compound	symmetry	method	remark	result
MgMnGa2	P4/mmm	r2SCAN	the magnetic order is undecided	maximum local magnetic moment 3.62 μB; μ_0M_s 0.00 T; abs((N_↑ − N_↓)/(N_↑ + N_↓)) at E_F 0.00 %; energy of the lowest non-ferromagnetic order relative to the ferromagnetic state -2 meV per magnetic atom
Ce4O5	No. 87	r2SCAN	-	maximum local magnetic moment 0.88 μB; μ_0M_s 0.00 T; abs((N_↑ − N_↓)/(N_↑ + N_↓)) at E_F 0.00 %; energy of the lowest non-ferromagnetic order relative to the ferromagnetic state -8 meV per magnetic atom
ScHfN	No. 156	r2SCAN	-	maximum local magnetic moment 0.11 μB; μ_0M_s 0.08 T; abs((N_↑ − N_↓)/(N_↑ + N_↓)) at E_F 55 %
CoMn2AuO6	No. 12	r2SCAN+U	the magnetic order is undecided	maximum local magnetic moment 2.66 μB; μ_0M_s 0.00 T; energy of the lowest non-ferromagnetic order relative to the ferromagnetic state 0.0 meV per magnetic atom
UReB4	No. 166	r2SCAN	-	maximum local magnetic moment 0.91 μB; μ_0M_s 0.00 T; abs((N_↑ − N_↓)/(N_↑ + N_↓)) at E_F 0.00 %; energy of the lowest non-ferromagnetic order relative to the ferromagnetic state -4.5 meV per magnetic atom
UB2C	No. 166	r2SCAN	-	maximum local magnetic moment 1.78 μB; μ_0M_s 0.00 T; abs((N_↑ − N_↓)/(N_↑ + N_↓)) at E_F 0.00 %; energy of the lowest non-ferromagnetic order relative to the ferromagnetic state -26 meV per magnetic atom
GdRu15RhGe15	No. 146	r2SCAN	the magnetic order is undecided	maximum local magnetic moment 6.98 μB; μ_0M_s 0.18 T; energy of the lowest non-ferromagnetic order relative to the ferromagnetic state 2 meV per magnetic atom
AgSb2O6	No. 15	r2SCAN	-	maximum local magnetic moment 0.48 μB; μ_0M_s 0.00 T; energy of the lowest non-ferromagnetic order relative to the ferromagnetic state -21 meV per magnetic atom